Ca2Pt3AuGe4 (P-4m2), neutral B interstitial, 30-atom cell by DFT-LDA → mean density of states in a window of roughly ±0.4 eV centred on EF 0.419 states/eV per atom
MoP (P-6m2) by r2SCAN+SOC → mean density of states in a window of roughly ±0.4 eV centred on EF 0.381 states/eV per atom
cubic Sr4BiTe3 (Pm-3m, #221), I substitutional on Te (I_Te), 1 in 12 by r2SCAN meta-GGA → mean density of states in a window of roughly ±0.4 eV centred on EF 0.477 states/eV per atom
hexagonal La2IrGe3 (P6/mmm, #191), K substitutional on La (K_La) (next to 12 Ge), 1 in 8 by DFT (PBEsol) → mean density of states in a window of roughly ±0.4 eV centred on EF 0.460 states/eV per atom
orthorhombic MnTe2 (Cmcm, #63), neutral interstitial C (C_i), 24-atom cell by vdW-DF2 → mean density of states in a window of roughly ±0.4 eV centred on EF 0.439 states/eV per atom, net spin magnetization integrated over the cell 0.085 μ_B, maximum local spin moment 3.104 μ_B
rhombohedral Ca2LaZn2Ga2 (R-3m, #166), neutral Zn-site vacancy (V_Zn), 28-atom cell by r2SCAN meta-GGA → mean density of states in a window of roughly ±0.4 eV centred on EF 0.560 states/eV per atom
MoN (P63/mmc), Lu substituting for Mo (site 1 of 2), 6.25% Lu by optB88-vdW → mean density of states in a window of roughly ±0.4 eV centred on EF 0.414 states/eV per atom
cubic TiPdCuIn (F-43m, #216), neutral antisite Ti on the Pd sublattice (Ti_Pd), 32-atom cell by DFT (PBEsol) → mean density of states in a window of roughly ±0.4 eV centred on EF 0.681 states/eV per atom
W2P3 (C2/m), Se substituting for P (site 1 of 3), 1 in 18 by rev-vdW-DF2 → mean density of states in a window of roughly ±0.4 eV centred on EF 0.363 states/eV per atom
orthorhombic TiNb2WAl12 (Cmm2, #35), neutral interstitial C (C_i), 48-atom cell by r2SCAN-L → mean density of states in a window of roughly ±0.4 eV centred on EF 0.225 states/eV per atom
tetragonal HfZr2Ga2 (P4/mbm, #127) by r2SCAN meta-GGA (remark: doubtful: a missing or small moment may come from starting with too little spin, or none) → mean density of states in a window of roughly ±0.4 eV centred on EF 0.965 states/eV per atom
monoclinic Sr3Au4Al2 (C2/m, #12), Ag substitutional on Au (Ag_Au) (3-fold site), 1 in 12 by AM05 → mean density of states in a window of roughly ±0.4 eV centred on EF 0.538 states/eV per atom
orthorhombic Sc2SbSe (Pnma, #62) by DFT (PBEsol) → mean density of states in a window of roughly ±0.4 eV centred on EF 0.496 states/eV per atom
La5AgSn2 (I4/mmm), neutral La-on-Sn antisite, 32-atom cell by DFT (PBEsol) → mean density of states in a window of roughly ±0.4 eV centred on EF 1.138 states/eV per atom
tetragonal FeGa4Al (I4/mcm, #140) by DFT (PBEsol) → mean density of states in a window of roughly ±0.4 eV centred on EF 0.600 states/eV per atom, spin polarisation of the electronic states near the Fermi level -14.47 %, maximum local spin moment 0.442 μ_B
rhombohedral Ta2RhC (R-3m, #166), vanadium substitutional on Ta, 1 in 14 by HSE06 hybrid DFT → mean density of states in a window of roughly ±0.4 eV centred on EF 0.396 states/eV per atom
trigonal HfZrSe2Te2 (P-3m1, #164), Bi substitutional on Se (Bi_Se) (next to 3 Hf), 1 in 16 by optB88-vdW → mean density of states in a window of roughly ±0.4 eV centred on EF 0.257 states/eV per atom
orthorhombic PbPdO2 (Imma, #74), neutral O-site vacancy (V_O), 32-atom cell by DFT (PBEsol) (remark: doubtful: the average over energy may be far from the value at the Fermi level itself, and can even change the other way) → mean density of states in a window of roughly ±0.4 eV centred on EF 0.145 states/eV per atom
NbRh (P4/mmm) by DFT (PBEsol) → mean density of states in a window of roughly ±0.4 eV centred on EF 0.838 states/eV per atom
rhombohedral MgSc2Au4In (R-3m, #166), neutral antisite In on the Au sublattice (In_Au) (next to 6 Au, 1 In, 3 Mg and 4 Sc), 32-atom cell by HSE06 hybrid DFT → mean density of states in a window of roughly ±0.4 eV centred on EF 0.379 states/eV per atom
Mg2HfPb (P4/mmm) by r2SCAN meta-GGA → mean density of states in a window of roughly ±0.4 eV centred on EF 0.451 states/eV per atom
Zr8Ga4CN3 (P-3m1) by r2SCAN+D3(BJ) → mean density of states in a window of roughly ±0.4 eV centred on EF 0.327 states/eV per atom
Ba4PdZn3 (Pmm2) by r2SCAN+SOC → mean density of states in a window of roughly ±0.4 eV centred on EF 0.829 states/eV per atom
L12 NbRu3, Ge substitutional on Nb (Ge_Nb), 25% Ge by optB86b-vdW → mean density of states in a window of roughly ±0.4 eV centred on EF 1.131 states/eV per atom